Crystal, Space group, Method, ρ [g/cc], Energy above the convex hull of competing phases [meV per atom]
PdSeO3, P2_1/m, optB86b-vdW, 5.14, 4